HfZr2NbN in P4/mmm was studied in r2SCAN, where its colour CIELAB (L*) equals 79, its colour CIELAB (a*) equals 2, its colour CIELAB (b*) equals 4 and its colour CIELAB (C*) equals 4.
Within r2SCAN, LiV2Se4 in C2/m is found to have a plasma frequency of 1.35 eV, a rms Fermi velocity of 1.90 ×10⁵ m/s, a resistivity times mean free path of 55.7 ×10⁻¹⁶ Ω m², a lowest plasma frequency of 0.57 eV, a highest plasma frequency of 1.74 eV and a resistivity times mean free path along best axis of 35.0 ×10⁻¹⁶ Ω m².
Within r2SCAN, Ca5Ir2Zn5 in C2/m is found to have a mean Bader basin volume (Ca) of 15.2 Å³, a mean Bader basin volume (Ir) of 31.4 Å³ and a mean Bader basin volume (Zn) of 28.3 Å³.
BaPtTaO6 in P312 was studied in HSE06, where its calculated band gap equals 0.99 eV.